Calculated properties

Task: estimate the DFT-r2SCAN result for Sr3LaSe4 (Cmmm).
Answer: calculated bandgap 0.00 eV

Q: What does DFT-PBEsol give for Ga2Ge2Te7 (C2/m)?
A: The volume per atom is 36.1 Å3/atom.

Task: estimate the DFT-PBEsol result for MgZn2O3 (P3m1) (+2.4% uniaxial strain parallel to [11-20]) (remark: without LO-TO splitting).
Answer: highest-frequency Γ mode without LO–TO splitting 602 cm^-1

Q: What does DFT (LDA) give for SrCaMo2O8 (I-4)?
A: The hole conductivity effective mass (directional harmonic mean) is 2.306 m_0.

Task: estimate the B3PW91 result for Mg8TiSi3S16 (Pm).
Answer: calculated minimum direct band gap 3.705 eV

Q: What does MACE-MPA-0 (machine-learned potential) give for LaPtAsO (P4/nmm)?
A: The formation energy from the elements is -1.90 eV/atom.

Task: estimate the PET-MAD-S 1.6 (machine-learned potential) result for Nb4RhCu (Cmmm).
Answer: incompressibility 178 GPa

Task: estimate the PET-MAD-S 1.6 (machine-learned potential) result for La6CuAgAl6Si4 (P-62m).
Answer: stiffness matrix element C44 51.31 GPa, Hill-averaged Poisson ratio 0.335, longitudinal sound speed in the polycrystalline material 4.325 km s⁻¹, transverse elastic wave velocity in the polycrystal 2.154 km s⁻¹ and Debye characteristic temperature from elastic data 254.7 K